DFT results

A15 Ta3Au, Nb_Au center, 6.25% Nb doping by r2SCAN meta-GGA => a 5.214 Å, mean dopant–neighbour distance over the 12 closest atoms 2.882 Å, volume change per atom 0.313 %
MgCd2Se3 in No. 12 by r2SCAN+rVV10 => calculated maximum gap around the Fermi energy 0.521 eV, calculated HOMO-LUMO gap 0.521 eV
NiAs-type niobium monosulfide in No. 194, Te_S center, substituted fraction x = 1/18 by DFT (PBEsol) => energy of substitution 2.70 eV
Ga6P5Sb in No. 156 by BEEF-vdW => calculated HOMO-LUMO gap 0.000 eV